DFT results

Formula	Symmetry	Theory	Density [g/cm³]	Energy above competing phases [meV/atom]	Cohesive energy [eV/atom]	States at Fermi level [per eV per atom]
TiTaMo	C2/m	r2SCAN meta-GGA	10.76	7	6.22	0.91